First-principles data

According to rev-vdW-DF2, H2_ads on cobalt (0001) has a d(H_ads–Co_surf), shortest of 1.61 angstrom and an adsorbate H–H bond length of 0.90 angstrom.
According to rev-vdW-DF2, H2 adsorbed on Co/Si-terminated CoSi(100) has a d(H_ads–Co_surf), shortest of 1.61 angstrom and an adsorbate H–H bond length of 0.88 angstrom.